First-principles data

Task: estimate the AM05 result for Mg-site Lu in dimagnesium silicate (Fd$\bar{3}$m, No. 227) (1 in 8) (remark: doubtful: the moment doesn't fit the electron count, so bands are partly filled on this k-mesh).
Answer: total spin magnetic moment of the cell 0.794 Bohr magnetons and maximum spin magnetic moment on a single atom 0.292 Bohr magnetons

Q: What does r2SCAN+rVV10 give for Si-site W in indium pyrosilicate (C2/m, No. 12) (16.7% W)?
A: The total spin magnetic moment of the cell is 1.926 Bohr magnetons and the maximum spin magnetic moment on a single atom is 0.793 Bohr magnetons.